We ran r²SCAN on Pd<sub>5</sub>Sn [C2/m] and found that its plasma frequency is 4.83 eV, its rms Fermi velocity is 5.18 ×10⁵ m/s, its resistivity times mean free path is 12.1 ×10⁻¹⁶ Ω m², its lowest plasma frequency is 4.62 eV, its highest plasma frequency is 5.15 eV and its resistivity times mean free path along best axis is 10.7 ×10⁻¹⁶ Ω m².